{"compound": "Mo₅Sc", "space_group": "#65", "method": "r2SCAN", "Mo–Mo nearest-neighbor distance [Å]": 2.65, "nearest-neighbour bond length d(Sc–Mo) [Å]": 2.80}
{"compound": "AuBr₆Cs₂Cu₂", "space_group": "#12", "method": "r²SCAN+rVV10", "ε2 at 0.5 eV excluding the intraband (Drude) term": 1.5, "ε2 at 0.75 eV excluding the intraband (Drude) term": 4.3, "ε2 at 1 eV excluding the intraband (Drude) term": 2.5, "ε2 at 1.25 eV excluding the intraband (Drude) term": 1.2, "ε2 at 1.5 eV excluding the intraband (Drude) term": 1.3, "ε2 at 2 eV excluding the intraband (Drude) term": 1.7}
{"compound": "Hg2SICl", "space_group": "C2/m", "method": "r²SCAN+rVV10 shifted to the HSE06 gap", "589 nm refractive index along an indicatrix axis inclined at 29° to a": 2.40, "index of refraction along b at a wavelength of 589 nm": 2.63, "principal refractive index at 589 nm (axis inclined 49° to c)": 2.65}
{"compound": "BaGa", "space_group": "#62", "method": "r2SCAN", "color coordinate L*": 77, "a*": 0.00, "b* coordinate in CIELAB colour space": -1, "chroma in the CIE L*a*b* colour space": 1}
{"compound": "CaDyH₆Re", "space_group": "#216", "method": "r2SCAN", "average volume of calcium atoms by Bader partitioning [Å3]": 12.4, "average volume of dysprosium atoms by Bader partitioning [Å3]": 15.9, "average volume of rhenium atoms by Bader partitioning [Å3]": 18.1, "average volume of hydrogen atoms by Bader partitioning [Å3]": 7.5}
{"compound": "Hf₂Mn₇", "space_group": "#5", "method": "r2SCAN", "electron occupation of the 5d subshell per hafnium atom": 3.3, "occupied Hf 5d band centre relative to EF [eV]": -2.15, "electron occupation of the 3d subshell per manganese atom": 5.6, "occupied Mn 3d band centre relative to EF [eV]": -3.08}
{"compound": "GaSe2", "space_group": "P-1", "method": "r²SCAN+rVV10", "energy above the convex hull [meV atom⁻¹]": 98, "cohesive energy [eV per atom]": 3.29, "density [g/cm3]": 4.87}
{"compound": "C₂K₂O₄", "space_group": "#55", "method": "HSE06", "calculated band-gap energy [eV]": 4.43}